Compound  Symmetry  Theory  Shallow-donor binding energy in the hydrogenic effective-mass approximation [meV]  Hydrogenic donor radius [Å]  Static dielectric constant for point-charge screening
Zn3InAlO6  R3m  r2SCAN meta-GGA  50.6  14.9  9.5
O3-NaO$_{2}$Sc  -  r2SCAN meta-GGA  174.88  3.3  13.7
AlK$_{2}$LiP$_{2}$  No. 72  r2SCAN+rVV10  106.6  7.4  9.4
gallium nitride  -  r2SCAN meta-GGA  28.5  25.6  9.9
GaO$_{5}$ScSr$_{2}$  No. 46  r2SCAN meta-GGA  41.0  11.4  15.2
In$_{2}$Mg$_{3}$Se$_{6}$  No. 146  r2SCAN+rVV10  42.4  20.2  8.4
AgGaSe$_{3}$Zn  No. 122  r2SCAN+rVV10  14.3  49.4  10.2
orthorhombic lithium thioindate  -  r2SCAN meta-GGA  93.5  10.3  7.5
alpha-PbO2-type GeO2  Pbcn  r2SCAN meta-GGA  23.6  23.4  13.0
Ca$_{4}$Se$_{5}$Zn  No. 160  r2SCAN+rVV10  88.9  10.2  7.9
CsIn$_{3}$O$_{5}$  No. 62  r2SCAN meta-GGA  28.3  18.9  13.5
Al2SnO5  Cmcm  r2SCAN meta-GGA  50.6  11.4  12.8
S$_{3}$SbY  No. 14  r2SCAN+rVV10  84.0  6.8  12.4
Be$_{2}$MgTe$_{3}$  No. 9  r2SCAN+rVV10  81.5  10.7  8.2
KSbTe$_{2}$  No. 166  r2SCAN+rVV10  3.0  69.5  37.5
BaO$_{4}$Sn$_{3}$  No. 190  r2SCAN meta-GGA  62.8  9.1  12.6
ordered SrSe$_{0.5}$S$_{0.5}$  No. 166  r2SCAN+rVV10  78.9  9.0  10.2
CdMgTe$_{4}$Zn$_{2}$  No. 82  r2SCAN+rVV10  21.0  35.9  9.5
ordered MgTe$_{0.5}$S$_{0.5}$  No. 122  r2SCAN+rVV10  70.3  14.5  7.1
Se  R-3  r2SCAN+rVV10  61.8  11.3  10.5
ordered CdSe$_{0.75}$S$_{0.25}$  No. 25  r2SCAN+rVV10  16.3  45.5  9.7
Hg$_{2}$MgSe$_{3}$  No. 44  r2SCAN+rVV10  3.6  125.0  15.8
AgInTe$_{4}$Zn$_{2}$  No. 82  r2SCAN+rVV10  10.0  64.0  11.3
Ag$_{3}$As$_{2}$K$_{3}$  No. 166  r2SCAN+rVV10  38.6  15.0  11.8
chalcopyrite magnesium silicon arsenide  -  r2SCAN+rVV10  42.4  15.8  10.8
thortveitite-type indium disilicate  -  r2SCAN meta-GGA  94.7  9.0  8.6
CsCu3S2  C2/m  r2SCAN meta-GGA  22.6  21.5  15.3
Bi3AlS6  #36  r2SCAN+rVV10  2.1  59.7  59.3
S$_{3}$SbSc  No. 11  r2SCAN+rVV10  64.8  6.9  16.6
AgAl$_{5}$S$_{8}$  No. 216  r2SCAN meta-GGA  34.6  19.1  10.8
BaIn$_{2}$Se$_{4}$  No. 70  r2SCAN+rVV10  42.7  17.7  9.6
BaLi$_{2}$S$_{4}$Sn  No. 121  r2SCAN+rVV10  125.3  6.63  9.0